Computed values

[a collision-limit estimate on ωB97M-V//PBE0-D3(BJ)] gas-phase reaction Ge(NHtBu)4 → Ge(NHtBu)3 + NHtBu (remark: not checked against measurements): log10 of an upper bound on the high-pressure rate constant in s⁻¹ (200 °C) = -14.6, log10 of an upper bound on the high-pressure rate constant in s⁻¹ (300 °C) = -8.5, log10 of an upper bound on the high-pressure rate constant in s⁻¹ (400 °C) = -4.1
[a collision-limit estimate on ωB97M-V//PBE0-D3(BJ)] gas-phase reaction AlH2Et → AlH2 + Et (remark: not checked against measurements): log10 of an upper bound on the high-pressure rate constant in s⁻¹ (200 °C) = -17.5, log10 of an upper bound on the high-pressure rate constant in s⁻¹ (300 °C) = -11.2, log10 of an upper bound on the high-pressure rate constant in s⁻¹ (400 °C) = -6.8